Calculated properties

PBEsol gives orthorhombic TiVSi4(010) surface (No. 38) (5.2 Å slab) an electron work function of 4.58 eV. PBEsol gives a neutral missing Se atom in rhombohedral Pb2SSe (No. 166) (relative to the pure elements, supercell of 28 atoms) an E_f of 2.19 eV. r²SCAN gives a C-for-N substitution (next to 2 Ti and 4 Zr) in tetragonal Zr4Ti4N5 (No. 115) (20% C-doped) a density of states within about 0.4 eV of the Fermi energy of 0.549 states/eV per atom. PW91 predicts that monoclinic Na5Cl3I2(100) surface (No. 12) (12.3 Å slab) has an IP of 6.64 eV.